DFT results

| Formula | Symmetry | System | Theory | Remark | Conduction-band effective mass [m_e] |
|---|---|---|---|---|---|
| La4HfZr2O12 | R-3, rhombohedral | uniaxial ε_[11-20] = +2%, ε⊥ = 0 | PBE | - | 1.39 |
| WMo3Se8 | Imm2, orthorhombic | - | GFN1-xTB (tight binding) | - | 0.95 |
| Zn4SSe2Te | P3m1, trigonal | ε_biax = +2.4% in the (0001) plane | PBE | - | 0.10 |
| NaLaHf2O6 | P4/mmm, tetragonal | - | PBE | doubtful | 1.29 |